Computed values

We ran r²SCAN on Pd diffusion via vacancies in Ru2Al3 (I4/mmm) (on Ru's site, paired with a vacancy of Ru) (remark: this method missed its lab check; an upper bound) and found that its activation energy of diffusion at a fixed vacancy concentration is 3.18 eV.
When Sc on Hf's site next to Y on Hf's site in HfZrO4 (Pc) (polar orthorhombic phase, Hf and Zr in alternate (001) planes, charge -1, spin 1/2, about C1 symmetry, nucleus: Y with 7 O at 2.16 to 2.43 Å, part of the defect, 2.43 Å from the atom with the most spin) is calculated with HSE (remark: this charge is never the stable one; the isotropic part lacks core polarization), the principal ⁸⁹Y hyperfine value (smallest in size) is -1.38 MHz, the principal ⁸⁹Y hyperfine value (middle in size) is -1.44 MHz and the principal ⁸⁹Y hyperfine value (largest in size) is -7.29 MHz.